Simulation summary

LaCoAl5 (P4/mmm), at 4.5 GPa by N12-SX → calculated E_gap 0.00 eV
PdAg3N (Pm-3m) by SevenNet-l3i5 (machine-learned potential) → G_Hill 40.93 GPa, isotropic Young's modulus in the Voigt–Reuss–Hill (VRH) scheme 112.3 GPa, stiffness matrix element C11 226.1 GPa, stiffness matrix element C12 106.8 GPa, stiffness matrix element C44 31.67 GPa, Poisson's ratio (Hill) 0.372